DFT results

With r2SCAN+rVV10, we obtain for a free-standing 2D crystal of H2 S2 Se1 Th2 (space group R-3m, No. 166) (1 layer) an electron affinity of 4.42 eV.
Calculations on the Ba1 F6 V1(11-20) surface (space group R-3m, No. 166) (7.4 Å film) with PBEsol yield an electron affinity of 5.47 eV.